Computed values

Formula & Symmetry & System & Theory & Result \\
\hline
Al23B50 & P-1 & (010) surface & r²SCAN & WF 4.5 eV \\
orthorhombic ErNiRu intermetallic & #74 & - & r2SCAN with the coupling to phonons & electronic specific heat coefficient γ calculated with r2SCAN 9.87 mJ/(mol K²) \\